We ran r2SCAN+rVV10 on α-PbO2-type TiO2 with 1 W for Ti and 2 N for O in 8 formula units (lowest arrangement found, stress-free, space group C2) (remark: not checked against measurements; the α-PbO2-type cell's phonons weren't tested) and found that its min(a, b, c) is 4.552 Å, its middle value of the three lattice constants is 4.899 Å, its largest unit cell length is 5.550 Å, its unit-cell volume per formula unit (V/Z) is 30.94 Å³ and its maximum atomic offset with respect to the ideal structure is 0.08 Å.
When an F atom (bonded to C) of intact adsorbed CF2 on bare Ru(0001) surface (surface coverage 0.99 nm⁻²) is calculated with r2SCAN ΔSCF on r2SCAN+rVV10 geometries (remark: its lab check passed, but had no case like this), the binding energy of the F 1s photoemission line (zero at the Fermi level, calibrated using one measured line) is 685.52 eV.
We ran HSE06 on interstitial H in monoclinic ZrO2 in P21/c (charge +1) and found that its nearest-neighbor H–Zr distance is 2.39 Å, its radial force constant of the shortest H–Zr pair is 2.5 eV/Å², its separation between hydrogen and its 4th closest neighboring oxygen atom is 2.44 Å and its H–O stretching force constant for the 4th nearest O atom is -0.7 eV/Å².
We ran r²SCAN on H_i in amorphous In2O3 (mean across samples) (remark: a learned potential made the glass; not checked against measurements; the RPA puts such levels lower in energy) and found that its (+1/-1) CTL below the CBM (minimum-energy site for each charge, hydridic H only at -1) is -1.52 eV.
When the MoCl5 + SiCl3 → MoCl4 + SiCl4 reaction with all species adsorbed on Si-terminated Mo3Si(110) is calculated with optB88-vdW//rev-vdW-DF2 (remark: this method puts whole depositions too far uphill), the reaction energy at infinite separation of the adsorbed species is 0.69 eV.
When a perovskite SrTiO3/SrZrO3 (111) superlattice (2 and 2 cation planes in turn, stress-free, space group Pc, pseudocubic axes a ≤ b ≤ c, single domain at 0 K and fixed strain) is calculated with LDA (remark: the same calculation in r2SCAN+rVV10 missed its lab check; omits the quantum motion that keeps real SrTiO3 non-polar), the finite-field dielectric constant along the stacking direction between ±1 MV/cm is 70.7, the polarization induced by 1 MV/cm (normal to the layers, in the stiffer sense) is 6.00 μC/cm², the energy density stored at 1 MV/cm (normal to the layers, in the stiffer sense) is 2.96 J/cm³, the polarization induced by 1 MV/cm (normal to the layers, in the softer sense) is 6.35 μC/cm² and the energy density stored at 1 MV/cm (normal to the layers, in the softer sense) is 3.19 J/cm³.
We ran transition-state theory on HSE06-D3(BJ)//r2SCAN+rVV10 on the reaction SiH2CH3* + H* → SiH2* + CH4(g) (elimination from an adsorbed fragment; the group's CH3 leaves with the other site's H) at neighbouring atoms of two dimers in one row (Si-SiH2CH3 and Si-H) on H-terminated Si(001)-(2×1) except at the reaction site (2.36 nm² supercell) (remark: not checked against measurements) and found that its base-10 logarithm of the barrier-crossing rate constant in s⁻¹ at 400 °C is -8.3, its base-10 logarithm of the barrier-crossing rate constant in s⁻¹ at 600 °C is -3.5, its base-10 logarithm of the barrier-crossing rate constant in s⁻¹ at 800 °C is -0.4 and its base-10 logarithm of the barrier-crossing rate constant in s⁻¹ at 1000 °C is 1.6.
When the reaction 1/2 O2(g) → O(surface) on initially bare Al(111), after adsorbing 7.3 O per nm² (0.83 nm² cell) is calculated with rev-vdW-DF2//r2SCAN+rVV10 (remark: r2SCAN+rVV10 missed its lab check), the integral reaction energy at this coverage, averaged from zero coverage is -4.68 eV and the average reaction energy from 4.8 per nm² to this coverage is -4.79 eV.
When the gas-phase dissociative ionization e⁻ + Ru(CO)3(N2) → Ru(CO)3⁺ + N2 + 2 e⁻ is calculated with CCSD(T)//ωB97X-D3(BJ) (remark: not checked against measurements; some of this molecule's thresholds have a large triples correction), the reaction threshold energy from thermochemistry at 0 K is 8.41 eV.
We ran transition-state theory on optB88-vdW//r2SCAN+rVV10 on the reaction [C4H9S]* + TaCl5 → Cl* + [C4H9S]TaCl4 at a full inhibitor layer of butanethiol (bound by BuSH → C4H9S* + ½ H2; 6.1 per nm²), less one molecule per cell, on bare Cu(111) (1.48 nm² cell, gas at 10 Pa) (remark: not checked against measurements; from a constrained structure, not a true saddle; the top may be a constrained point on the way into the layer; with estimated vibrations) and found that its log10 of net reaction events per site per second at 250 °C, disregarding competing reactions is -4.4, its log10 of net reaction events per site per second at 400 °C, disregarding competing reactions is -3.6 and its log10 of net reaction events per site per second at 550 °C, disregarding competing reactions is -3.1.
We ran r²SCAN on a Ga atom (bonded to 4 O; 2.65 Å from the defect) at interstitial H (charge +1; as a hydroxyl; nearest metals Ga at 2.4 Å, Ga at 2.5 Å, Ga at 2.6 Å, Ga at 2.6 Å and Ga at 2.7 Å) in non-crystalline Ga2O3 (remark: not checked against measurements; a learned potential made the glass; without the cell's charged background, about 0.2 eV higher per unit of positive charge; with the core hole its sign may differ) and found that its Ga 1s XPS binding energy shift (initial-state approximation) referenced to the mean of all Ga sites in the defect-free film is 0.68 eV and its change in the atom's initial-state Ga 1s binding energy on introducing the defect is 0.21 eV.
We ran ωB97M-V without VV10//ωB97X-D3(BJ) on gaseous Nb(vinyl)F4 (name: tetrafluoro(vinyl)niobium) (remark: not checked against measurements) and found that its mean static electronic polarizability ⟨α⟩ is 10.1 Å³.
We ran PBEsol (partly with r2SCAN force constants) + T-matrix and Boltzmann transport on In on Al's site in zinc-blende AlP in F-43m (neutral, 1e20 defects/cm³) (remark: the same calculation in r2SCAN missed its lab check) and found that its phonon thermal conductivity at 200 K is 56.6 W/mK, its phonon thermal conductivity at 400 K is 30.9 W/mK and its phonon thermal conductivity at 600 K is 21.3 W/mK.
We ran r2SCAN+rVV10 on the etch reaction MgF2(s) + H2(g) → MgHF(g) + HF(g) of MgF2(s) in P42/mnm and found that its energy change of the overall reaction per etched atom is 6.04 eV.
We ran transition-state theory on optB88-vdW//r2SCAN+rVV10 on (cyclopentadienyl)tris(dimethylamido)hafnium adsorbed on a full inhibitor layer of hexanethiol (bound by HexSH + OH* → C6H13S* + H2O; 4.2 per nm²) on amorphous HfO2 surface with an OH density of 6.7 nm⁻² (surface cell area 1.19 nm²) (remark: not checked against measurements; one patch of a glass that a learned potential made; with estimated vibrations) and found that its log10(k_des/s⁻¹) for molecular desorption at 150 °C is 8.9, its log10(k_des/s⁻¹) for molecular desorption at 250 °C is 10.9 and its log10(k_des/s⁻¹) for molecular desorption at 350 °C is 12.2.
When the gas-phase reaction Hf(CH3O)3Cp + Si(OH)(NH2)3 → Hf(OSi(NH2)3)(CH3O)2Cp + CH3OH (second reactant: a molecular model of a silanol on nitride; surface modeled: silicon nitride) is calculated with PW6B95-D3(BJ)//ωB97X-D3(BJ) (remark: not checked against measurements), the enthalpy change from reactants to products at 298 K is -22.2 kJ/mol.